First-principles data

r2SCAN+rVV10 predicts that a gain peak (mostly the antisymmetric C-H stretch of CH3 bonded to Si) in the infrared difference spectrum (after less before, reacting groups only, field normal to the surface, 20 cm-1 line width) of the step SiMe3Cl → SiMe3* + Cl* on clean Si(100)-p(2×2) with buckled dimers (1.2 nm² supercell) (remark: the product may have lower forms) has a harmonic wavenumber of 3087 cm-1.
r2SCAN+rVV10 gives the band of the antisymmetric Mo-Cl stretch of Cl bonded to Mo (one mode per cell) at the reacting site after the step O-MoCl4* + NH3 → O-MoCl3(NH2)* + HCl (earlier: MoCl5 binds at O-H and loses Cl as HCl) on SiO2(101) (α-cristobalite, 4.9 single silanols/nm²) (1.6 nm² supercell) (remark: such values missed their lab check in r2SCAN+rVV10; the product may have lower forms) a harmonic wavenumber of 413 cm-1 and a harmonic wavenumber with D in place of H of 414 cm-1.
rev-vdW-DF2 gives the band of the Si-N stretch of NH2 bonded to Si (mixed with the motion of the slab's own bonds; one mode per cell) at the reacting site before the step N-H* + SiMe3Cl → N-SiMe3* + HCl on β-phase Si3N4 (0001) surface with areal densities of 6.0 NH2/nm² and 6.0 NH/nm² (1.5 nm² supercell) (remark: such values missed their lab check in r2SCAN+rVV10) a harmonic wavenumber of 811 cm-1.